{"formula": "rhombohedral La₂Ni₇", "case": "+1% biaxial strain in the (0001) plane", "xc": "DFT (PBEsol)", "out-of-plane strain normal to (0001) [%]": -0.855}
{"formula": "Sn7Si5", "sg": "P3m1", "case": "-3% biaxial strain in the (0001) plane", "xc": "DFT (PBE)", "out-of-plane strain normal to (0001) [%]": 1.962}
{"formula": "InAlO₃", "sg": "R32, rhombohedral", "case": "-3% biaxial strain in the (0001) plane", "xc": "DFT (PBEsol)", "out-of-plane strain normal to (0001) [%]": 2.639}
{"formula": "MgBi₂TiO₆", "sg": "R3, rhombohedral", "case": "-1.6% biaxial strain in the (0001) plane", "xc": "DFT-LDA", "out-of-plane strain normal to (0001) [%]": 1.290}
{"formula": "ZrPtSe₄", "sg": "P3̄m1, trigonal", "case": "-0.8% biaxial strain in the (0001) plane", "xc": "PBE+D3(BJ)", "out-of-plane strain normal to (0001) [%]": 0.570}
{"formula": "breithauptite (NiSb)", "case": "+0.75% biaxial strain in the (0001) plane", "xc": "DFT (PBE)", "out-of-plane strain normal to (0001) [%]": -0.635}
{"formula": "ordered Ge₁.₅Si₁.₅N₄", "sg": "P6̄, hexagonal", "case": "+0.8% biaxial strain in the (0001) plane", "xc": "DFT (PBEsol)", "out-of-plane strain normal to (0001) [%]": -0.332}
{"formula": "WMo₃S₄Se₄", "sg": "P3m1, trigonal", "case": "+2% biaxial strain in the (0001) plane", "xc": "r²SCAN+D3(BJ)", "out-of-plane strain normal to (0001) [%]": -0.790}